Within r2SCAN on r2SCAN+rVV10 geometries, a surface Ru atom (bonded to 9 Ru, and to O of the adsorbate; 1.2 Å below the adsorbate-free surface's top heavy atom) beside intact adsorbed MeSO3H on Ru(0001), with a quarter layer of O in hcp hollows (2×2) (coverage 0.99 per nm²) (remark: at best metastable, as a reacted form is lower) is found to have a Bader charge on Ru in the ground state of 0.17 e and a Bader charge of Ru with the core hole (hole charge included) of -0.12 e.